At the HSE06 level, a Mn atom occupying a Zr lattice site in hafnium zirconate (HfZrO4) (space group Cmmm) shows a r_min(Mn–O), charge state q = -1 of 2.00 Å, a distance of the Mn atom from the lattice site, charge -1 of 0.00 Å, a r_min(Mn–O), charge state q = -2 of 2.15 Å and a distance of the Mn atom from the lattice site, charge -2 of 0.00 Å.

At the r²SCAN level, a Mn atom occupying a Hf lattice site in tetragonal hafnium dioxide (remark: this charge state isn't settled) shows a r_min(Mn–O), charge state q = +3 of 1.63 Å, a distance of the Mn atom from the lattice site, charge +3 of 0.01 Å, a r_min(Mn–O), charge state q = +2 of 1.67 Å, a distance of the Mn atom from the lattice site, charge +2 of 0.01 Å, a r_min(Mn–O), charge state q = -4 of 2.06 Å and a distance of the Mn atom from the lattice site, charge -4 of 0.98 Å.

At the DD-RSH-CAM level, a Mn atom occupying a Zn lattice site in rhombohedral IGZO (ZnInGaO4) (space group R3m) (remark: this charge state isn't settled) shows a r_min(Mn–O), charge state q = +5 of 1.71 Å and a distance of the Mn atom from the lattice site, charge +5 of 0.11 Å.